Calculated properties

According to PBE, TiWO5 (space group I4mm) (at 8 GPa) has a calculated E_gap of 0.86 eV.
According to LDA, CoAuNi₂Si₄ (cobalt gold nickel silicide) (space group Pm) (ε_biax = -3% in the (001) plane, all other strains zero) has a calculated E_gap of 0.00 eV.
According to HSE06@PBE, Cd₂SnZnO₄ (cadmium tin zinc oxide) (space group Amm2) has a calculated E_gap of 1.02 eV.
At the r²SCAN level, ordered Mg₀.₅Zn₀.₅Te (space group R3m) shows a calculated E_gap of 1.87 eV.
According to PBEsol, a sheet of SnGeIn4Te8 has a calculated E_gap of 0.00 eV.
According to GLLB-SC, caesium oxide (space group R3̄m) has a calculated E_gap of 3.55 eV. As measured, it has a band gap of 2.0 eV.
At the HSEsol level, a sheet of WTe2 (-1% biaxial strain in its plane) (remark: doubtful: the step to a band edge, which was taken from another method's bands, may not hold here) shows a calculated E_gap of 1.71 eV.
At the PBE level, beta-TaNO (-3.6% axial strain in the [001] direction) shows a calculated E_gap of 1.83 eV. Experimentally, unstrained TaNO (P21/c) has a band gap of 2.5 eV.
At the PBE+D3(BJ) level, CdZnO2 (space group P3m1) (-2% uniaxial strain along [0001]) (remark: doubtful: so small a gap may close between the k-points) shows a calculated E_gap of 0.06 eV.
According to rSCAN, ordered PbGe₀.₅Sn₀.₅ (space group Pmm2) has a calculated E_gap of 0.00 eV.
At the SCAN level, the Zn-Cd-Al compound ZnCdAl (space group P4mm) shows a calculated E_gap of 0.00 eV.
At the B3LYP level, ordered Si₀.₅Ge₀.₅ (space group Pmma) (-1.2% (100) biaxial strain) (remark: doubtful: the step to a band edge, which was taken from another method's bands, may not hold here) shows a calculated E_gap of 1.43 eV. In the lab, Si0.5Ge0.5 (alloy, amorphous) shows an optical gap of 1.45 eV (film, hydrogenated a-Si,Ge:H, about 50 at.% Ge, glow discharge, Tauc plot).
At the r²SCAN level, PtMoCSn (space group P3m1) (at 12 GPa) shows a calculated E_gap of 0.00 eV.
At the PBE+D3(BJ) level, HgMgCl₂Br₂ (space group Cm) shows a calculated E_gap of 2.08 eV.
According to PBE+U, Cr₂OSe (space group R3̄m) has a calculated E_gap of 0.00 eV.
According to r²SCAN, the Gd-Pt-Hg-Mg compound GdPtHgMg (space group F4̄3m) has a calculated E_gap of 0.00 eV.